With r²SCAN, we obtain for defect chalcopyrite CdGa2Se4 (I-4) (ε_biax = +1.5% in the (001) plane) (remark: doubtful) a hole mass (harmonic mean over directions) of 0.395 m_e.